Calculated properties

1. Sn2Si2CGe3 in Amm2, -4.5% uniaxial strain along [001], other dimensions held: PBEsol (remark: doubtful: the k-mesh, or the interpolation on it, may be too coarse) near-Fermi-level density of states (DOS, window half-width ≈ 0.2 eV) 0.151 states/eV per atom
2. In3Sn2 in P-3m1: PBEsol B0 44 GPa
3. Bi1 Ca2 Cd2 P2 Sb1 Sr2 in Cm: PBEsol computed Eg (direct) 0.379 eV
4. ordered Mg0.8Zn0.2O in I4/m, +1.5% isotropic strain within the (100) plane: DD-PBE0 computed Eg (direct) 6.519 eV
5. Au3 Ca2 Pt1 in R-3m: PBEsol ρλ perpendicular to the c-axis 14.36 10⁻¹⁶ Ω m², ρ0λ along c 21.83 10⁻¹⁶ Ω m², ν (Hill average) 0.331, polycrystalline longitudinal elastic wave velocity vl 3.729 km s⁻¹, transverse elastic wave velocity in the polycrystal 1.874 km s⁻¹, θD from the mean sound velocity 230.9 K
6. tetragonal rutile SnO2, -2% isotropic strain within the (110) plane: HSE06 computed VBM–CBM gap 3.2 eV [experimental value: unstrained SnO2 (P42/mnm): band gap = 3.6 eV (bulk)]
7. Bi1 Ga2 O8 Sb1 in Cmmm: r2SCAN me* 0.17 m₀
8. As4 Cd1 Sn2 Zn1 in I-4, external pressure of 1.5 GPa: PBE0-1/3 computed Eg (direct) 1.719 eV
9. In1 Mg2 Ta1 in P4/mmm, at the lattice parameters of Mg2HfIn: PBEsol near-Fermi-level density of states (DOS, window half-width ≈ 0.2 eV) 0.464 states/eV per atom, average Fermi velocity 4.605 10⁵ m/s, direction-averaged Drude plasma frequency 3.873 eV, free-carrier plasma energy in the ab plane 3.898 eV, intraband plasma energy for polarisation parallel to the c axis 3.824 eV, orientationally averaged ρλ figure of merit 20.45 10⁻¹⁶ Ω m²
10. Ba3Lu4O9 in R3, -1.2% biaxial strain in the (10-10) plane: PBEsol (remark: without LO-TO splitting) top zone-centre optical mode 685 cm-1
11. C1 Sn7 in Pmm2, [001] axis strained uniaxially by +1.5%: r2SCAN lowest optical-branch frequency at the BZ center (negative for an imaginary mode) 37.76 cm-1
12. As1 Ga3 In1 Sb3 in R3m, -1.5% isotropic strain within the (0001) plane: r2SCAN unit-cell parameter a 4.268 Å, c-axis lattice parameter 42.93 Å, mass density 5.621 g/cc, mean nearest-neighbour distance 2.593 Å, d_min(As–first shell) 2.459 Å, distance from As to its farthest first-shell neighbor 2.569 Å